Calculated properties

Pb at the coincidence-site interface joining Mo(001) to TiN(001), one solute atom per 0.79 nm², matched at 8:9 surface cells, rotated by 45°, TiN strained by -0.7% and -0.7% by r²SCAN (remark: not checked against measurements; an idealized interface, with no sites tried inside the TiN) → free-surface segregation energy of a solute from a substitutional site in bulk Mo to the TiN fracture surface (negative if bound) -1.58 eV
interfacial Ge at coincident Mo(110)/3C-SiC(111) (Si-terminated), one solute atom per 0.84 nm², matched at 6:5 surface cells, rotated by 19.5°, SiC strained by 2.3% and 0.2% by r²SCAN (remark: not checked against measurements; an idealized interface, with no sites tried inside the SiC) → fracture-surface segregation energy of a solute in Mo, from a bulk substitutional site to the Mo fracture surface, negative if bound -2.05 eV
Ag solute atom at a CSL interface of Mo(110) and Ru(0001), one solute atom per 1.05 nm², matched at 15:16 surface cells, rotated by 24.7°, Ru strained by 3% and 0.9% by r²SCAN (remark: not checked against measurements; an idealized interface, with no sites tried inside the Ru) → ΔE_seg at the Ru fracture surface, referenced to the substitutional solute in bulk Mo (< 0 favors segregation) -1.84 eV